First-principles data

crystal & case & functional & remark & dopant formation energy with rock-salt SrO as source and monoclinic HfO2 as sink [eV per Sr] & doping-induced shift in the vacuum-level offset (high-E_vac side minus low-E_vac side, as assigned before doping) [eV] \\
\hline
a free-standing (001) film of 6 cation layers cut from monoclinic (P21/c) Hf0.5Zr0.5O2 & Hf and Zr in alternate planes, 2×1 cell, bare, doped with 1 Sr for Hf and 1 O vacancy per 53 Å² cell, dopants in the second cation layer at the face with the lower vacuum level before doping & r2SCAN on r2SCAN+rVV10 geometries & not checked against measurements; includes a lasting rearrangement of the host & 0.424 & 0.44 \\